## RaSrCo<sub>2</sub>O<sub>6</sub> (No. 38)
r2SCAN+U results
volume: 13.1 Å³ per atom

## Ce2I3Cl3 (P-6)
r2SCAN+U results
volume: 32.1 Å³ per atom

## Na<sub>2</sub>TlAgF<sub>6</sub> (No. 146)
DFT-r2SCAN results
volume: 14.9 Å³ per atom

## NaMnSeS (No. 59)
DFT-r2SCAN results
volume: 20.3 Å³ per atom

## Ag<sub>2</sub>ZnAuF<sub>6</sub> (No. 2)
DFT-r2SCAN results
volume: 13.7 Å³ per atom

## KCr<sub>3</sub>Te<sub>3</sub> (No. 176)
DFT-r2SCAN results
volume: 27.5 Å³ per atom

## TbIrGe (No. 62)
DFT-r2SCAN results
volume: 18.7 Å³ per atom

## Sc5ZrAg4 (P4/mmm)
DFT-r2SCAN results
volume: 20.7 Å³ per atom

## CoPt<sub>12</sub>Sn<sub>3</sub> (No. 123)
DFT-r2SCAN results
volume: 15.9 Å³ per atom

## RbFeHfTe3 (P-1)
r2SCAN+rVV10 results
volume: 31.1 Å³ per atom

## Rb<sub>2</sub>SnTeSe<sub>2</sub> (No. 2)
r2SCAN+rVV10 results
volume: 38.0 Å³ per atom

## NaZrS2 (R-3m)
DFT-r2SCAN results
volume: 19.8 Å³ per atom

## Mg<sub>4</sub>RhSn<sub>2</sub> (No. 65)
DFT-r2SCAN results
volume: 21.0 Å³ per atom

## SrYAl (No. 63)
DFT-r2SCAN results
volume: 35.6 Å³ per atom

## NaSn<sub>5</sub> (No. 113)
DFT-r2SCAN results
volume: 30.1 Å³ per atom

## Ag3Cl2F6Ir (C2/m)
DFT-r2SCAN results
volume: 16.8 Å³ per atom